DFT results

1. bare Mo(110) versus β-Si3N4(0001) with 6.0 OH and 6.0 NH per nm², initial uptake of MoF6 with no inhibitor, precursor at 10 Pa: transition-state theory on optB88-vdW//r²SCAN+rVV10 (no better than guessing on published processes) (remark: r2SCAN+rVV10 missed its lab check on sticking probabilities; first steps on ideal surfaces, not a film's selectivity; the slab has a lower form; this approach missed its lab check on selectivity; uptake on Mo(110) may be too high) log10 of the uptake rate on Mo(110) over that on hydroxylated Si3N4 (250 °C) 8.1, log10 of the uptake rate on Mo(110) over that on hydroxylated Si3N4 (400 °C) 7.2, log10 of the uptake rate on Mo(110) over that on hydroxylated Si3N4 (550 °C) 6.5